We ran r2SCAN+rVV10 on an individual silver atom adsorbed on the (110) surface of molybdenum under an equibiaxial compressive strain of 1.5% (remark: this method missed its lab check on metal adatoms) and found that its adsorption energy from the free atom (negative if bound) is -3.084 eV. We ran r2SCAN+rVV10 on an isolated W adatom on Cu(100) with 25% Pt in the top layer (remark: this method missed its lab check on metal adatoms; a lower site may have been missed; the adatom is metastable, as it's lower once it enters or rearranges the surface; functionals disagree on its spin; the added element's arrangement is assumed) and found that its adsorption energy from the free atom (negative if bound) is -4.054 eV. When isolated Ta_ad on Pt(111) (biaxial tension, ε = 3%) is calculated with RPBE (remark: the same calculation in r2SCAN+rVV10 missed its lab check on metal adatoms; the program warned about an electronic state), the adsorption energy from the free atom (negative if bound) is -7.948 eV. When a lone Au ad-atom on W(211) is calculated with RPBE (remark: the same calculation in r2SCAN+rVV10 missed its lab check on metal adatoms), the adsorption energy from the free atom (negative if bound) is -3.395 eV.